First-principles data

When Pd2AgGe [P4/mmm, no. 123] is calculated with MACE-MPA-0 (machine-learned potential) (remark: without LO-TO splitting), the top zone-centre optical mode is 184 1/cm. When Ti2TaCo [Ama2, no. 40] is calculated with SevenNet-0 (machine-learned potential) (remark: without LO-TO splitting), the top zone-centre optical mode is 236 1/cm. We ran MACE-MPA-0 (machine-learned potential) on SrZrFe4Ge4 [C2/m, no. 12] (remark: doubtful: it relaxed to a cell whose proportions differ from the given one's by over 8%; without LO-TO splitting) and found that its top zone-centre optical mode is 216 1/cm. We ran MACE-MPA-0+D3(BJ) (machine-learned potential) on HgAlInSe2Te2 [C2, no. 5] (remark: without LO-TO splitting) and found that its top zone-centre optical mode is 322 1/cm.